* potassium indium fluoride (K3InF6) (R-3): a symmetry test for piezoelectricity highest piezoelectric charge constant in shear 0.0 pC/N
* cesium selenide (Cs2Se) (Pnma): r2SCAN, of the electrons alone, at long wavelengths refractive index anisotropy (Δn) 0.032, index of refraction (n) 1.964
* TiP-type zirconium monophosphide: DFT (r2SCAN) maximum zone-center phonon frequency without the nonanalytic correction 379 1/cm, lowest optical phonon frequency 107 1/cm, phonon ω_rms 254 1/cm
* Ni3S8 (R-3): DFT (r2SCAN) net magnetization 0.10 μB/atom
* cesium silver gold iodide (Cs3AgAuI5) (Cc), gap: HSE06, wavelength: 1550, thickness: 500: r2SCAN+rVV10 calculated Kane energy at the minimum direct band gap 0.31 eV
* weberite-type La3TaO7 (Cmcm): DFT (r2SCAN) net magnetization 0.00 μB/atom
* Chevrel phase LuMo6S8: DFT (r2SCAN) transport spin polarisation Pt (negative for minority spin) 0.0 %, lowest Drude plasma frequency in any crystal direction 1.03 eV, maximum plasma frequency over all directions 2.17 eV, ρ × λ 46.8 10⁻¹⁶ Ω m², minimum ρλ over the transport axes 22.5 10⁻¹⁶ Ω m², ρλ along the worst axis 101.8 10⁻¹⁶ Ω m²
* MgAuGa intermetallic (P-62m), wavelength: 633, thickness: 10: PBEsol, for the best-conducting or the mean polarisation energy of the first plasmon for the polarisation of highest conductivity or averaged over polarisations 11.09 eV
* Sc5Mo4Ru6 intermetallic (I4/mmm), wavelength: 633, thickness: 10: DFT (PBEsol) lowest principal plasma energy 1.69 eV, plasma frequency anisotropy ωp,mid/ωp,max along the principal axes 1, 633 nm reflectivity 57 %, plasmonic quality factor −ε1/ε2 at 633 nm 0.05, L* 80, CIELAB a* -1
* sodium nickel phosphide (Na2NiP2) (Cmcm): hybrid DFT (HSE06) calculated minimum vertical gap between the valence and conduction bands 1.28 eV
* yttrium ruthenium rhodium boride (YRu2RhB2) (Cmmm): DFT (r2SCAN) square root of the Fermi-surface average of v_F² 4.14 10⁵ m/s
* zirconium titanium antimonide (Zr6Ti4Sb7) (P-31m): DFT (r2SCAN) ρ_calc 7.39 g cm⁻³, E_hull (compound itself excluded from the hull) 26 meV atom⁻¹, cohesive energy of the solid 4.88 eV atom⁻¹, Fermi-level density of states 0.65 per eV per atom